Computed values

r2SCAN predicts that D022 tantalum trialuminide has a vibrational Helmholtz free energy at 50 K of 47 meV/atom, a vibrational Helmholtz free energy at 100 K of 46 meV/atom, a vibrational Helmholtz free energy at 200 K of 35 meV/atom, a vibrational Helmholtz free energy at 298 K of 15 meV/atom, a vibrational Helmholtz free energy at 600 K of -86 meV/atom and a vibrational Helmholtz free energy at 1000 K of -278 meV/atom.
r2SCAN gives GaRuU (space group P-62m, hexagonal) a vibrational Helmholtz free energy at 50 K of 21 meV/atom, a vibrational Helmholtz free energy at 100 K of 15 meV/atom, a vibrational Helmholtz free energy at 200 K of -11 meV/atom, a vibrational Helmholtz free energy at 298 K of -49 meV/atom, a vibrational Helmholtz free energy at 600 K of -209 meV/atom and a vibrational Helmholtz free energy at 1000 K of -480 meV/atom.
r2SCAN+rVV10 gives WOF4 (tungsten oxide tetrafluoride) (space group I4, tetragonal) a vibrational Helmholtz free energy at 50 K of 65 meV/atom, a vibrational Helmholtz free energy at 100 K of 62 meV/atom, a vibrational Helmholtz free energy at 200 K of 49 meV/atom, a vibrational Helmholtz free energy at 298 K of 27 meV/atom, a vibrational Helmholtz free energy at 600 K of -73 meV/atom and a vibrational Helmholtz free energy at 1000 K of -262 meV/atom.
r2SCAN gives Y2IrO6 (space group P21/c) a vibrational Helmholtz free energy at 50 K of 64 meV/atom, a vibrational Helmholtz free energy at 100 K of 63 meV/atom, a vibrational Helmholtz free energy at 200 K of 53 meV/atom, a vibrational Helmholtz free energy at 298 K of 35 meV/atom, a vibrational Helmholtz free energy at 600 K of -54 meV/atom and a vibrational Helmholtz free energy at 1000 K of -228 meV/atom.
r2SCAN+rVV10 predicts that Rb2Se2 (space group P-62m, hexagonal) has a vibrational Helmholtz free energy at 50 K of 15 meV/atom, a vibrational Helmholtz free energy at 100 K of 5 meV/atom, a vibrational Helmholtz free energy at 200 K of -29 meV/atom, a vibrational Helmholtz free energy at 298 K of -75 meV/atom, a vibrational Helmholtz free energy at 600 K of -260 meV/atom and a vibrational Helmholtz free energy at 1000 K of -566 meV/atom.
r2SCAN+U gives spherocobaltite (cobalt(II) carbonate) a vibrational Helmholtz free energy at 50 K of 106 meV/atom, a vibrational Helmholtz free energy at 100 K of 105 meV/atom, a vibrational Helmholtz free energy at 200 K of 99 meV/atom, a vibrational Helmholtz free energy at 298 K of 87 meV/atom, a vibrational Helmholtz free energy at 600 K of 19 meV/atom and a vibrational Helmholtz free energy at 1000 K of -119 meV/atom.
r2SCAN gives Ba4Nb2O12Te (space group R3m, rhombohedral) a vibrational Helmholtz free energy at 50 K of 58 meV/atom, a vibrational Helmholtz free energy at 100 K of 56 meV/atom, a vibrational Helmholtz free energy at 200 K of 44 meV/atom, a vibrational Helmholtz free energy at 298 K of 24 meV/atom, a vibrational Helmholtz free energy at 600 K of -76 meV/atom and a vibrational Helmholtz free energy at 1000 K of -264 meV/atom.
r2SCAN gives Ca2NNbO3 (space group Cmc2_1, orthorhombic) a vibrational Helmholtz free energy at 50 K of 65 meV/atom, a vibrational Helmholtz free energy at 100 K of 63 meV/atom, a vibrational Helmholtz free energy at 200 K of 55 meV/atom, a vibrational Helmholtz free energy at 298 K of 39 meV/atom, a vibrational Helmholtz free energy at 600 K of -46 meV/atom and a vibrational Helmholtz free energy at 1000 K of -215 meV/atom.
r2SCAN+rVV10 gives S4SiSn2 (space group P2_1/c, monoclinic) a vibrational Helmholtz free energy at 50 K of 39 meV/atom, a vibrational Helmholtz free energy at 100 K of 34 meV/atom, a vibrational Helmholtz free energy at 200 K of 14 meV/atom, a vibrational Helmholtz free energy at 298 K of -16 meV/atom, a vibrational Helmholtz free energy at 600 K of -148 meV/atom and a vibrational Helmholtz free energy at 1000 K of -382 meV/atom.
r2SCAN+U predicts that MnO9Sr3Ti2 (space group P-3m1, trigonal) has a vibrational Helmholtz free energy at 50 K of 62 meV/atom, a vibrational Helmholtz free energy at 100 K of 60 meV/atom, a vibrational Helmholtz free energy at 200 K of 51 meV/atom, a vibrational Helmholtz free energy at 298 K of 33 meV/atom, a vibrational Helmholtz free energy at 600 K of -57 meV/atom and a vibrational Helmholtz free energy at 1000 K of -232 meV/atom.
r2SCAN gives O7SbTb3 (space group Cmcm, orthorhombic) a vibrational Helmholtz free energy at 50 K of 62 meV/atom, a vibrational Helmholtz free energy at 100 K of 60 meV/atom, a vibrational Helmholtz free energy at 200 K of 49 meV/atom, a vibrational Helmholtz free energy at 298 K of 30 meV/atom, a vibrational Helmholtz free energy at 600 K of -63 meV/atom and a vibrational Helmholtz free energy at 1000 K of -244 meV/atom.
r2SCAN+rVV10 predicts that I4Na2Pb (space group Cmmm, orthorhombic) has a vibrational Helmholtz free energy at 50 K of 13 meV/atom, a vibrational Helmholtz free energy at 100 K of 3 meV/atom, a vibrational Helmholtz free energy at 200 K of -33 meV/atom, a vibrational Helmholtz free energy at 298 K of -80 meV/atom, a vibrational Helmholtz free energy at 600 K of -271 meV/atom and a vibrational Helmholtz free energy at 1000 K of -584 meV/atom.
r2SCAN predicts that F7NbSr (space group P2_1/m, monoclinic) has a vibrational Helmholtz free energy at 50 K of 54 meV/atom, a vibrational Helmholtz free energy at 100 K of 51 meV/atom, a vibrational Helmholtz free energy at 200 K of 39 meV/atom, a vibrational Helmholtz free energy at 298 K of 17 meV/atom, a vibrational Helmholtz free energy at 600 K of -86 meV/atom and a vibrational Helmholtz free energy at 1000 K of -280 meV/atom.
r2SCAN+U predicts that Ni2O6Sr3 (space group R-3c, rhombohedral) has a vibrational Helmholtz free energy at 50 K of 58 meV/atom, a vibrational Helmholtz free energy at 100 K of 56 meV/atom, a vibrational Helmholtz free energy at 200 K of 46 meV/atom, a vibrational Helmholtz free energy at 298 K of 28 meV/atom, a vibrational Helmholtz free energy at 600 K of -65 meV/atom and a vibrational Helmholtz free energy at 1000 K of -244 meV/atom.
r2SCAN+rVV10 predicts that rock-salt scandium monoantimonide has a vibrational Helmholtz free energy at 50 K of 28 meV/atom, a vibrational Helmholtz free energy at 100 K of 24 meV/atom, a vibrational Helmholtz free energy at 200 K of 4 meV/atom, a vibrational Helmholtz free energy at 298 K of -27 meV/atom, a vibrational Helmholtz free energy at 600 K of -167 meV/atom and a vibrational Helmholtz free energy at 1000 K of -411 meV/atom.
r2SCAN+U+rVV10 predicts that CdCl2-type nickel dichloride has a vibrational Helmholtz free energy at 50 K of 36 meV/atom, a vibrational Helmholtz free energy at 100 K of 34 meV/atom, a vibrational Helmholtz free energy at 200 K of 19 meV/atom, a vibrational Helmholtz free energy at 298 K of -7 meV/atom, a vibrational Helmholtz free energy at 600 K of -127 meV/atom and a vibrational Helmholtz free energy at 1000 K of -346 meV/atom.